Computed values

HSE06 on r2SCAN+rVV10 geometries run on P-substituted 2H-WS2 (P63/mmc, 1.56% of S replaced, N_P = 5.7×10²⁰ cm⁻³), bulk layered material, ordered neutral dopants, lattice constants fixed at pristine r2SCAN+rVV10 values, SOC neglected (remark: this method missed its lab check) finished: calculated band gap change of the undoped host at the same hole concentration in a jellium background = -0.045 eV, hole optical mass in the jellium-doped pure host at equal carrier density = 0.694 m₀, unscreened plasma energy of the undoped host at the same hole concentration with a jellium background = 1.07 eV
rev-vdW-DF2//r2SCAN+rVV10 run on amorphous Si2N2O terminated with 1.7 NH2, 3.4 OH and 3.4 NH groups per nm², etch step (*O)SiF3 + HF(g) → *OH + SiF4(g) (HF breaking the last Si-O back bond; once the site has reacted with 2 HF; the site also has a dative bond to *NH2), at the Si that starts bonded to F at 1.64, F at 1.64, F at 1.67, N at 1.75 and O at 1.77 Å, whose 1.77 Å bond breaks, 1.18 nm² cell (remark: r2SCAN+rVV10 missed its lab check on barriers; a higher saddle may lie on the way; its edge-sharing tetrahedra may be unusually reactive; one patch of a glass that a learned potential made; one site of one small amorphous model; other bonds change too; the reference surface relaxed to a lower form; the saddle covers only a later part of the step; the saddle covers only part of the step; the surface is metastable, as it has a lower form) finished: transition-state energy relative to the adsorbed products = 1.60 eV
RPBE run on GaAs (F-43m, #216), sheared along [001] on (110), cell otherwise free to relax (remark: not checked against measurements) finished: engineering shear strain at peak shear stress = 28 %
PBE0-D3(BJ) on r2SCAN+rVV10 geometries run on non-crystalline sp² BN, one Ar atom, lowest-energy site in one cell, centered 3.17 Å from the nearest atom of the pristine glass, shortest contact Ar–B 3.17 Å (remark: not checked against measurements; the glass is a bond-switching model) finished: binding energy of the dissolved species in the host (free gas as zero, negative if bound) = -0.29 eV
rev-vdW-DF2//r2SCAN+rVV10 run on bare Mo(110) slab, reaction AcOH → C2H3O* + O* + H* (in which further bonds part too; AcOH = acetic acid), 1.12 nm² periodic slab model (remark: r2SCAN+rVV10 missed its lab check on barriers; the adsorbed molecule has a nearly broken bond) finished: reaction barrier from the adsorbed state = 0.48 eV
LAK on r2SCAN geometries run on a-In–Ga–Zn–O with cation ratio In:Ga:Zn = 3:1:1, In atom (bonded to 5 O; to 6 O without the defect; 3.09 Å from the defect) at interstitial H (charge +1; as a hydroxyl; nearest metals Ga at 2.4 Å, Zn at 2.7 Å, Zn at 2.8 Å, Zn at 2.9 Å and Ga at 3.0 Å) (remark: such values missed their lab check, which had only other elements; a learned potential made the glass) finished: C_Q(¹¹⁵In) = -413 MHz
RPBE on r2SCAN geometries run on NiAl (Pm-3m, #221), silver diffusion via vacancies, Al sublattice, paired with V_Al, rich limits at the elemental references or the onset of spontaneous vacancy formation, other compounds not considered (remark: the same calculation in r2SCAN missed its lab check; diffusion in real samples may be far faster) finished: Q with thermal equilibrium vacancies (Ni-rich limit) = 2.52 eV, Q with thermal equilibrium vacancies (Al-rich limit) = 3.56 eV
r2SCAN+rVV10 with HSE06 band edges run on Ge4Se3S (P-1), B on S's site, an ordered alloy (remark: such peaks were too low in GaN) finished: vertical emission energy for radiative electron capture by the -1 state = 0.56 eV
ωB97M-V//ωB97X-D3(BJ) run on polar dissociation of an isolated WClBr4 molecule to WClBr3⁺ and Br⁻ by electron impact (remark: not checked against measurements) finished: thermochemical threshold E_th(0 K) = 6.66 eV
optB88-vdW on rev-vdW-DF2 geometries run on bare α-Al2O3(0001), ordered monolayer of the amine C18H39N (R-NH2 → RNH2*, R = octadecyl), 2.56 molecules per nm², 1 per cell (remark: not checked against measurements) finished: grafting energy per molecule from the vapour onto the ungrafted surface (favourable when negative) = -3.91 eV
hybrid DFT (HSE06) run on CO substituting for Te in freestanding monolayer 2H-MoTe2 (remark: a lower bound, as the guest's own compounds aren't counted; not checked against measurements) finished: zero-charge formation energy under molybdenum-rich conditions, with carbon from graphite and oxygen from O2 gas = 0.08 eV, zero-charge formation energy under tellurium-rich conditions, with carbon from graphite and oxygen from O2 gas = 0.58 eV
DFT (r2SCAN) run on cubic InP (F-43m, #216), Be_In, q = -1 finished: separation between the beryllium atom and each of its 4 nearest phosphorus atoms = 2.26 Å, Be–P stretching force constant for the 4 nearest P neighbors = 2.8 eV/Å²
DFT (r2SCAN) run on monoclinic HfO2 (P21/c), Re on Hf's site, net spin 1 μB at charge -2 and 0 μB at charge -3, in a metastable form at charge -2 (remark: one charge is never the lowest (negative U); such barriers missed their lab check, and real ones can be far lower) finished: classical electron capture barrier at charge -2 from the configuration coordinate diagram = 0.01 eV, Marcus-theory energy barrier to electron capture, initial charge -2 = 0.01 eV
CCSD(T)//ωB97X-D3(BJ) run on TiH2⁻ formation by electron attachment to gas-phase Ti(O)H2 with loss of a neutral oxygen atom (remark: not checked against measurements; some of this molecule's thresholds have a large triples correction; a ground state's spin is unsure) finished: thermochemical threshold E_th(0 K) = 6.71 eV
rev-vdW-DF2 with HSE06 band edges run on β-Ga2O3, Y_Ga, Wyckoff position 4i, 6-fold coordinated by O at 2.00 Å on average, Δμ_i = 0 for all elements (elemental references) (remark: not checked against measurements) finished: formation energy with the Fermi level at midgap = -3.35 eV, equilibrium charge state for a mid-gap Fermi level = 0.00 e
hybrid DFT (HSE06) run on an O vacancy with added N near the interface of amorphous Al2O3 on bixbyite In2O3(001), 5.2 Å into the amorphous Al2O3 from interface 1 (remark: one site in one model; includes a wider rearrangement of the stack; this method missed its lab check) finished: +3/+2 ionization level above the VBM of bixbyite In2O3 = 2.24 eV, +2/0 ionization level above the VBM of bixbyite In2O3 = 2.52 eV, +2/-1 ionization level above the VBM of bixbyite In2O3 = 2.49 eV
DFT (r2SCAN) run on Mg at the Σ3 (112)[1-10] symmetric tilt grain boundary in fcc Al, substituting for Al, 5.12 solute atoms per nm² (remark: the solute changed the boundary's structure) finished: d_min(Mg-Al) = 2.82 Å, minimum Mg-Mg distance = 2.82 Å, solute-induced expansion normal to the boundary (relative to the clean boundary) = -0.19 Å
r2SCAN + Boltzmann transport run on cubic Laves phase Al2Lu (remark: this method missed its lab check) finished: phonon-limited electron mean free path at 295 K, calculated as ρλ divided by the phonon-limited resistivity = 6.86 nm, current-weighted electron mean free path at 295 K = 8.06 nm
hybrid DFT (HSE06) run on Al2O3/GaN(0001) interface with a nearby oxygen vacancy, 4.7 Å into amorphous Al2O3 from interface 2 (N face, (000-1), of GaN), site bonded to 3 Al (remark: one site in one model; this method missed its lab check) finished: E_t − E_v (+1/0), GaN = 2.92 eV, depth of the (+1/0) level below the GaN conduction band minimum = 0.29 eV, trap energy E_T − E_V for the +1/0 transition, with respect to the a-Al2O3 valence band = 3.86 eV, trap depth below the conduction band of amorphous Al2O3, +1/0 transition = 1.57 eV
DFT (r2SCAN) run on Cu (Fm-3m), free-standing 1.68 nm diameter [100] nanowire, 69 atoms per repeat finished: proportion of bulk bonds up to 3.03 Å long missing from the unrelaxed as-cut structure = 15 %, fraction of atoms with CN < CN_bulk in the ideal bulk-truncated structure = 46 %
RPBE on rescaled rev-vdW-DF2 geometries run on Sb-substituted Ir(111) (one host atom replaced in the top layer), off-site relaxation of Sb (remark: the same calculation in rev-vdW-DF2 missed its lab check on pure metals) finished: substitution energy E_sub with SbH3 gas minus 3/2 H2 as the Sb reservoir and solid Ir as the Ir reservoir = -1.96 eV, solute segregation energy (zero at the corresponding site 4.4 Å deep, negative where this site is more stable) = -2.28 eV
r2SCAN molecular dynamics run on AlN (P63mc), recoiling N atom, wurtzite structure, bonded to 4 Al, 192-atom cell at 0 K, kicked about 3° off the line of one of its bonds, towards that neighbour, 3° from pointing at a bonded neighbour, 71° from the c axis, on a line that passes 0.1 Å from the Al atom 1.9 Å ahead (remark: not checked against measurements; from the kinematics of one head-on collision with a free atom) finished: kinematic threshold energy E_th of incident H ions for any lasting lattice damage = 149 eV, kinematic threshold energy E_th of incident He ions for any lasting lattice damage = 54.1 eV, kinematic threshold energy E_th of incident B ions for any lasting lattice damage = 38.0 eV, kinematic threshold energy E_th of incident F ions for any lasting lattice damage = 38.3 eV, kinematic threshold energy E_th of incident Ar ions for any lasting lattice damage = 48.6 eV, kinematic threshold energy E_th of incident As ions for any lasting lattice damage = 70.5 eV
scalar-relativistic Hartree-Fock run on an isolated pair of neutral Rb and Rh atoms, lowest electronic state found, head-on collision, by centre-of-mass energy (remark: not checked against measurements) finished: minimum interatomic separation R_min in a collision at 3000 eV = 0.4693 Å
r2SCAN ΔSCF on r2SCAN+rVV10 geometries run on clean (010)-oriented NiSi surface (Pnma convention, b shorter than a and c), S atom (in SH; bonded to H, and to Si of the surface) of reacted H2S (split into SH (on Si) and H (on Si)), θ = 0.89 nm⁻² (remark: its lab check passed, but had no case like this; the thin slab distorts; the surface is metastable, as it has a lower form; other products may be lower) finished: E_B(S 2p3/2) (E_F = 0, calibrated to one experimental line) = 162.07 eV
ωB97M-V//ωB97X-D3(BJ) run on gas-phase oxidative addition Ir(acac)(cod) + H2O → IrH(acac)(cod)(OH), acac: acetylacetonate, cod: 1,5-cyclooctadiene (remark: this method missed its lab check on activation energies) finished: enthalpy barrier at 298 K with respect to the free reactants on the singlet potential energy surface = 139.2 kJ/mol
one-shot HSE06 on r2SCAN+rVV10 orbitals and geometries run on Pca2_1 ZrO2 (111) slab in vacuum (5 cation layers), c-axis polarization, per 46 Å² cell: 1 extra F⁻ on the positive side, 1 F in place of O on the negative side (remark: not checked against measurements) finished: surface energy (mean of both faces, relative to the crystal and free HF and H2O at 0 K) = 0.73 J m⁻², relative energy ΔE with the bulk m-phase (P21/c) and isolated HF and H2O at 0 K as reference states = 269.9 meV per cation, bulk energy of the parent phase with respect to monoclinic P21/c bulk = 62.4 meV per cation, reaction energy per pair of surface charges added to the bare film, consuming HF and releasing H2O (negative = favorable) = -2.962 eV, ionisation energy change ΔIE from the bare film (bulk band-edge reference, two-face average) = -0.08 eV
r2SCAN+rVV10 run on Si(100)(2×1)-H, one H atop each dimer atom, etch step H2O2(g) → H2O (near the surface, with no covalent bond to it) + O (on its neighbour Si and the site's own Si), with the surface's Si-Si (the named bond) parted (the first reaction of H2O2 near the Si-Si back bond of (*Si)2SiF2; once the site has reacted with 1 HF), in-plane supercell area: 1.18 nm2 (remark: this method missed its lab check on barriers; another bond may react more easily) finished: energy barrier from the adsorbed state = 0.47 eV, E_TS − E_separated reactants = 0.12 eV, reverse activation energy = 5.76 eV, E_a,overall (largest rise from any state to a later one) = 0.47 eV
ωB97M-V/SMD//B3LYP-D4 run on NH3-facilitated water attack on cluster-modeled SiGe (Ge(SiH3)(OH)2-SiH3) with Ge-Si bond rupture in an aqueous medium, explicit solvation by 3 further H2O, 1 mol dm⁻³ etchant, by an associative mechanism (remark: this method missed its lab check; the vibrations don't confirm a saddle) finished: Gibbs energy at 25 °C of the second transition state, where the germanium–silicon bond breaks, referenced to infinitely separated reactants = 107.1 kJ/mol
DFT (LDA) run on polar orthorhombic (Pca21) Hf0.5Zr0.5O2 with Lu on 12.5% of the cation sites and Nb on 12.5% of the cation sites, zero stress, one Hf12Zr12Lu4Nb4O64 special quasirandom structure (SQS) (remark: not checked against measurements) finished: cell parameter a = 5.199 Å, b-axis lattice parameter = 4.997 Å, c-axis lattice constant = 5.019 Å
ωB97M-V//ωB97X-D3(BJ) run on gas-phase reaction e + ClCN → CCl + N⁺ + 2e, parent molecule: cyanogen chloride finished: thermochemical threshold E_th(0 K) = 22.44 eV
PBE0-D3(BJ) run on gas-phase reaction O2 → 2 O (remark: not checked against measurements) finished: molar enthalpy of reaction at 298 K = 512.8 kJ/mol, molar reaction entropy at 298 K, 1 bar = 117 J/(mol K)
HSE06 on r2SCAN geometries run on In-Zn-O in the amorphous phase (In:Zn at. ratio 1:3), O atom (bonded to 1 In and 4 Zn; 2.94 Å from the defect) at an O vacancy (charge 0; the missing O was bonded to 2 In and 2 Zn; nearest metals Zn at 1.5 Å, In at 1.9 Å, In at 2.4 Å, Zn at 2.6 Å and Zn at 3.0 Å) (remark: such values missed their lab check; a learned potential made the glass; it may ionize in a larger cell; includes a lasting rearrangement of the glass) finished: C_Q(¹⁷O) = 2.22 MHz